Computed values

Crystal, Space group, System, Method, Result
C1 In2 Ni6, P4/mmm, "neutral point defect v(Ni) (13-fold site), 36-atom cell", r2SCAN, "near-Fermi-level density of states (DOS, window half-width ≈ 0.4 eV) 0.619 states/eV per atom"
Al3 La1 Sc2 (110) surface, P4/mmm, 9.8 Å film, HSE06, calculated Eg 0.0 eV
Ba1 Fe1 P2 Rh1, I-4m2, -, r2SCAN, mean atomic volume 19 Å³ per atom
Co1 Ga1 Mn2, F-43m, -, PBEsol+DMFT, long-time d-shell moment in the paramagnet (maximum over sites) 3.252 Bohr magnetons; instantaneous d-shell moment (maximum over sites) 3.482 Bohr magnetons